{"formula": "monoclinic WAlO₄", "sg": "C2/m", "case": "Hf-on-W substitution (HfW), 1-in-8 replacement", "xc": "DFT-PBEsol", "substitution energy [eV]": -3.17}
{"formula": "monoclinic CZSiS", "sg": "Pc", "case": "Sb-on-Si substitution (SbSi), 1-in-4 replacement", "xc": "optPBE-vdW", "remark": "doubtful: it includes the strain energy of another functional's geometry", "substitution energy [eV]": 2.31}
{"formula": "HfTi4Te10", "sg": "P-3m1", "case": "S substituting for Te (site 5 of 5), 1 in 30", "xc": "rVV10", "substitution energy [eV]": -1.07}
{"formula": "beta-tungsten monoboride", "case": "Ag-on-W substitution (AgW), 1-in-14 replacement", "xc": "DFT (r2SCAN)", "substitution energy [eV]": 3.22}